Simulation summary

LDA gives TaCr2 (Fd-3m) (remark: without LO-TO splitting) a highest-frequency Γ mode without LO–TO splitting of 431 1/cm.

rVV10 predicts that Zr₂SSeTe₂ (P3m1) (remark: without LO-TO splitting) has a highest-frequency Γ mode without LO–TO splitting of 275 1/cm.

SevenNet-l3i5+D3(BJ) (machine-learned potential) predicts that Li₂TeF₆ (P3̄1m) has an atomic volume of 11.7 Å³ per atom.

MACE-MPA-0 (machine-learned potential) gives Ti₅Ga (Cmmm) (remark: without LO-TO splitting) a highest-frequency Γ mode without LO–TO splitting of 198 1/cm.

PBEsol predicts that BeZn3Cd2S4Se2 (P1) has a low-frequency dielectric constant of 9.7.

HSE06 gives Cd3HgTe4 (R3m) (+2.25% uniaxial strain along [1-100], other dimensions held) a lowest zone-centre optic mode frequency (negative when imaginary) of 22.28 1/cm.

HISS predicts that InGaNSb (Pm) (on the lattice of InGaNAs) has a calculated band gap E_g of 0.00 eV.

LDA predicts that GeSiC (P3m1) (-3% uniaxial strain along [0001]) has a density of states within about 0.2 eV of the Fermi energy of 0.179 states/eV per atom.

SevenNet-l3i5 (machine-learned potential) predicts that La₂SeSHF (P6̄m2) (2 + 2 superlattice) has a compression modulus of 75 GPa.

PBEsol predicts that GaAlS₂ (Pnma) (remark: without LO-TO splitting) has a highest-frequency Γ mode without LO–TO splitting of 502 1/cm.

LDA predicts that BeCN₂ (I4̄m2) (remark: doubtful) has a direction-averaged hole mass m_h (harmonic mean) of 0.731 m₀.

r2SCAN+rVV10 gives CaSc₂Ni₃ (P4/mmm) a calculated band gap E_g of 0.00 eV.

MACE-MPA-0 (machine-learned potential) predicts that Cu2AlS3 (Cm) has an atomic volume of 18.5 Å³ per atom.

PET-OMat-S (machine-learned potential) predicts that MgY₂SiO₆ (R3̄) (remark: without LO-TO splitting) has a highest-frequency Γ mode without LO–TO splitting of 741 1/cm.

SG4 gives HfNi₂Si₂ (I4/mmm) a density of states within about 0.2 eV of the Fermi energy of 0.525 states/eV per atom.

PBEsol predicts that Ti₂IrNi₃ (R3̄m) has a formation energy from the elements of -0.47 eV atom⁻¹.